Computed values

InGaZnO4 (amorphous, quench rate = 3 K/ps), O atom (bonded to 1 In, 1 Ga and 2 Zn; 3.11 Å from the defect) at interstitial H (charge +1; as a hydroxyl; nearest metals In at 2.6 Å, Zn at 2.6 Å, In at 2.6 Å, Ga at 2.7 Å and Zn at 2.9 Å)
functional: r²SCAN
remark: not checked against measurements; a learned potential made the glass; includes a lasting rearrangement of the glass; without the cell's charged background, about 0.2 eV higher per unit of positive charge; with the core hole its sign may differ
ΔEB(O 1s, initial state) with respect to the pristine-film O average: 0.14 eV
initial-state ΔBE(O 1s) vs. the same atom without the defect: 0.04 eV